Task: estimate the DFT (PBEsol) result for germanium atoms randomly occupying silicon lattice sites in molybdenum disilicide (MoSi2) (space group I4/mmm) (c = 5.8/100 per lattice site, or 9% relative to Si sites only).
Answer: atomic RMSD from ideal lattice sites 0.02 Å and largest principal strain against the perfect crystal at equal volume (in any cell, uncertain by up to 2 points) 0.1 %

Task: estimate the ωB97M-V/C-PCM//B3LYP-D4 with no outer waters result for the equilibrium in water between reactants [VO(O2)(OH)2]⁻ + H2O2 and products [VO(O2)2(H2O)]⁻ + H2O (ligand, in any protonation state: peroxide) (remark: not checked against measurements, and ωB97M-V/SMD's mean absolute error on binding constants is 8.1 log units).
Answer: log10(K_eq) at T = 25 °C 3.5

Task: estimate the B3LYP-D4/C-PCM with no outer waters result for [WO2(C3H3O4)2(H2O)](aq) (distorted octahedral, singlet, ligand bound by 3 carboxyl O, protonated at carboxyl O ×2; ligand, in any protonation state: malonate).
Answer: r(O–H) for the most positive H 0.972 Å, ZPE 435.8 kJ mol⁻¹ and ligancy of W 6

Task: estimate the optB88-vdW//rev-vdW-DF2 result for Cp adsorbed on N-terminated ε-TaN(10-11) (remark: the same calculation in rev-vdW-DF2 missed its lab check).
Answer: ΔE_form (ref. CH4(g) and H2(g)) 3.67 eV

Task: estimate the rev-vdW-DF2//r2SCAN+rVV10 result for the reaction Al* + 3 F* + pyridine(g) → Al vacancy + AlF3(py)(g) (py = pyridine) at a top Al atom (originally bonded to 5 F) on α-AlF3(11-20) (1.39 nm² cell) (remark: not checked against measurements).
Answer: net reaction energy per atom removed 1.69 eV

Q: What does DFT (PBEsol) give for polar o-Hf0.5Zr0.5O2 with 12.5% of the cations replaced by Ce (at zero stress, one Hf14Zr14Ce4O64 SQS realization, spatially uniform switching, roles of polar and spacer layers exchanged) (remark: the same calculation in r2SCAN+rVV10 missed its lab check; another path to the same state is lower; real films switch at far lower fields)?
A: The intrinsic E_c from the steepest slope of the path (forward) is 13.6 MV/cm and the intrinsic coercive field from the maximum slope of the switching path, backward is 12.8 MV/cm.

Task: estimate the HSE06 ΔSCF on r2SCAN geometries result for an O atom (neighbours Ga at 1.84 Å (which has 4 O), Ga at 1.90 Å (5 O), In at 2.13 Å (4 O); 3.03 Å from the defect) at interstitial H (charge -1; as H on metal; nearest metals In at 1.7 Å, Zn at 3.0 Å, Ga at 3.2 Å, Zn at 3.4 Å and Zn at 3.5 Å) in a-InGaZnO4 (cooling rate 270 K/ps) (remark: not checked against measurements; a learned potential made the glass; usually not the lowest form at this charge; without the cell's charged background, about 0.2 eV higher per unit of positive charge).
Answer: O 1s binding energy relative to the average for oxygen in the defect-free film -0.44 eV

Task: estimate the DFT (PBEsol) result for a superlattice built from repeated rutile TiO2/HfO2 (110) bilayers (1 and 1 cation planes in turn, stress-free, space group Pm, the ideal rutile cell's axes a ≤ b, single domain at 0 K and fixed strain) (remark: the same calculation in r2SCAN+rVV10 missed its lab check; the cell is polar, so this may be a frozen ferroelectric's response; undoped rutile TiO2 comes out much too soft).
Answer: minimum principal static relative permittivity 27.2, intermediate principal component of the diagonalized static dielectric tensor 45.7 and static dielectric constant ε_s (largest principal component) 134

Task: estimate the r2SCAN meta-GGA result for Be-substituted polar orthorhombic Hf0.5Zr0.5O2 with Be on 3.12% of cation sites and 1.56% of the O sites vacant to compensate it (single-domain (111) epitaxial film at -2% in-plane biaxial strain, single Zr16Hf15BeO63 SQS, 1 ∥ long axis, 3 ∥ polarization defined relative to the fluorite phase) (remark: not checked against measurements).
Answer: effective piezoelectric coefficient d33,f of a clamped film along the film normal -3.83 pm/V

Q: What does r2SCAN+rVV10 give for one titanium atom on free-standing monolayer 1H-MoTe2 with oxygen in place of one tellurium of the upper face (relaxed adsorption geometry, approach from above)?
A: The Bader charge of Ti is 1.37 e, the Hirshfeld spin population of Ti, N↑ − N↓ is 0.17 μB, the total magnetisation is 0 μB, the r_min(Ti–O) is 2.06 Å, the r_min(Ti–Mo) is 2.39 Å and the r_min(Ti–Te) is 2.63 Å.

Q: What does r2SCAN+rVV10 with HSE06 band edges give for Ti on the Mo site (Ti(Mo)) in 2H-molybdenum diselenide (space group P6_3/mmc) (remark: such peaks were too low in GaN; this method missed its lab check on levels)?
A: The PL band maximum ħω_max for radiative capture of a VBM hole in charge state -2 is 0.75 eV.

Q: What does DFT (PBEsol) give for the Si vacancy on Mo/Si-terminated A15 Mo3Si(100) (ideal surface with the energetically preferred termination) (remark: the same calculation in r2SCAN missed its lab check on pure metals' adatoms; a lower path may exist)?
A: The migration energy along the faster of two perpendicular surface directions is 2.70 eV, the activation energy of diffusion, formation plus migration (along the faster of two perpendicular surface axes, stoichiometric crystal at 300 °C) is 5.63 eV, the E_m (slower of two perpendicular surface axes) is 4.18 eV and the activation energy of diffusion, formation plus migration (along the slower of two perpendicular surface axes, stoichiometric crystal at 300 °C) is 7.12 eV.

Q: What does optB88-vdW//rev-vdW-DF2 give for the NO adsorbate on a Sc/Si-terminated ScSi(010) slab (bulk axes c < a < b) (remark: the same calculation in rev-vdW-DF2 missed its lab check on binding energies)?
A: The Gibbs adsorption energy within the harmonic approximation at 200 °C and 10 Pa is -2.40 eV, the Gibbs adsorption energy within the harmonic approximation at 300 °C and 10 Pa is -2.15 eV and the Gibbs adsorption energy within the harmonic approximation at 400 °C and 10 Pa is -1.90 eV.

Task: estimate the rev-vdW-DF2 result for a 3-layer stack of BN in Ab Ba Ab stacking (sites lettered from the bottom, anions in capitals) (remark: not checked against measurements).
Answer: out-of-plane distance between the interfacial atomic planes of layers 1 and 2 from the bottom 3.285 Å and out-of-plane distance between the interfacial atomic planes of layers 2 and 3 from the bottom 3.285 Å

Task: estimate the r2SCAN meta-GGA result for an In atom (bonded to 5 O at 2.06 to 2.15 Å) in amorphous oxide with a metal composition of In:Ga:Zn = 2:2:1 (pristine, quenched model 5) (remark: such values missed their lab check, which had only other elements; a learned potential made the glass).
Answer: ¹¹⁵In NQCC (C_Q) 163 MHz and asymmetry η_Q of the quadrupole coupling tensor 0.58

Task: estimate the r2SCAN on HSE06 geometries result for a defect pair of substitutional As and substitutional Pt (As(Si)–Pt(Si)) in silicon (Si) (charge 0, spin 1/2, about Cs symmetry, nucleus: Si with 4 Si at 2.35 to 2.36 Å, 5.95 Å from the atom with the most spin, mean of 2 alike).
Answer: ∫(ρ↑ − ρ↓) dV over the atom's Voronoi cell 0.036 electrons

Task: estimate the HSE06 on r2SCAN geometries result for an O atom (of a hydroxyl; neighbours Zn at 2.04 Å (which has 4 O), In at 2.13 Å (5 O), Zn at 2.36 Å (5 O); H at 0.971 Å; 0.97 Å from the defect) at interstitial H (charge +1; as a hydroxyl; nearest metals Zn at 2.4 Å, Zn at 2.5 Å, In at 2.6 Å, Zn at 2.7 Å and Zn at 3.0 Å) in amorphous oxide with a metal composition of In:Ga:Zn = 1:3:2 (remark: such values missed their lab check; a learned potential made the glass).
Answer: ¹⁷O NMR quadrupolar coupling parameter C_Q -5.98 MHz and asymmetry η_Q of the quadrupole coupling tensor 0.79

Task: estimate the RPBE//rev-vdW-DF2 result for the reaction TiF* → Ti* + F* on Si/Ti-terminated C54-TiSi2(131) (axes a < b < c) (remark: this method puts whole depositions too far uphill).
Answer: reaction energy relative to isolated adsorbed species, without coadsorbate interactions 0.49 eV

Task: estimate the rev-vdW-DF2 result for one Ti atom on free-standing pristine monolayer 1H-NbS2 (remark: not checked against measurements).
Answer: through-sheet diffusion barrier from where the atom lands 3.21 eV

Task: estimate the HSE06 hybrid DFT result for the C–vacancy pair (C(Ge)–Vac(Ge)) in germanium (Ge) (total magnetic moment 1 μB for q = -1 and 2 μB for q = -2) (remark: the spin is unsure; depends on the cell's size; such values missed their lab check).
Answer: Franck–Condon shift d_FC in charge state -1, from the geometry of charge state -2 0.07 eV, S_HR in charge state -1, from the geometry of charge state -2 7.5, effective mode energy in charge state -1, one-dimensional -1/-2 configuration coordinate 9 meV, Franck–Condon shift d_FC in charge state -2, from the geometry of charge state -1 0.10 eV, S_HR in charge state -2, from the geometry of charge state -1 11 and effective mode energy in charge state -2, one-dimensional -1/-2 configuration coordinate 9 meV

Q: What does DFT-LDA give for GaN:Sc (8.33 cat%), layered hexagonal structure with the layers fixed flat (epitaxially strained to the (0001) plane of the wurtzite phase at 0% biaxial strain, single Ga44Sc4N48 SQS) (remark: not checked against measurements)?
A: The relative energy with respect to the wurtzite film is 512.2 meV per formula unit.

Task: estimate the HSE06 hybrid DFT result for Si on Al's site next to interstitial N in wurtzite AlN (space group P63mc) (in its lowest form at each charge) (remark: not checked against measurements).
Answer: minimum principal component of the elastic dipole tensor, charge state +1, Fermi level at the valence band maximum (positive for expansion) 1.6 eV, intermediate principal value of the elastic dipole tensor (positive = expansive) for charge state +1, Fermi level at the VBM 7.4 eV and most positive principal value of the elastic dipole tensor for charge state +1, Fermi level pinned at the VBM (positive for an expansive defect) 19.7 eV

Task: estimate the ωB97M-V//ωB97X-D3(BJ) result for the fragmentation of gaseous RuO2I⁺ to RuOI⁺ and a neutral O atom (remark: not checked against measurements; unsure, as CCSD(T) disagrees; a ground state's spin is unsure; spin-contaminated).
Answer: dissociation energy at 0 K 3.74 eV

Task: estimate the r2SCAN meta-GGA result for Cr on the Zr site (Cr(Zr)) in monoclinic zirconium dioxide (total magnetic moment 0 μB for q = +2 and 1 μB for q = +1) (remark: the same atoms are lower as another defect; the spin is unsure; a lower electronic state was found; the host also self-traps holes; such barriers missed their lab check, and real ones can be far lower).
Answer: classical hole trapping barrier from configuration-coordinate potential energy curves, defect charge +1 before capture 0.13 eV and Marcus hole-capture barrier, q = +1 0.12 eV